Computed values

With HSE06, we obtain for the (100) surface of Nd2Ta2O7Cl2 [C2/m] (ending in Cl (out of OCl) over Nd, O (out of OCl) and O, from the bulk band edges) (remark: 4f levels left out) a CBM depth below vacuum of 4.1 eV.

Calculations on a (201)-oriented surface of Ni3O4 [Cmmm] (outermost layer O, subsurface Ni3O2, from the bulk band edges) with HSE06 yield a CBM depth below vacuum of 4.5 eV.